Calculated properties

r2SCAN+D3(BJ)-ATM run on Au3Sn2Sb (C2/c, monoclinic), (1 0 0) face, 10.2 Å thick film (remark: doubtful: it includes the strain energy of another functional's geometry) finished: surface formation energy = 0.6 J/m2
PET-OMat-S (machine-learned potential) run on Sc5Fe (C2/m, monoclinic), (1 0 0) face, 15.3 Å thick film finished: surface formation energy = 0.8 J/m2
MACE-MPA-0 (machine-learned potential) run on Pb3SnSe4 (P4/mmm), (110) surface, 12.1 Å film finished: surface formation energy = 0.1 J/m2
PET-OMat-S (machine-learned potential) run on Ca2Bi3 (C2/m, monoclinic), (1 1 0) face, 12.0 Å thick film finished: surface formation energy = 0.4 J/m2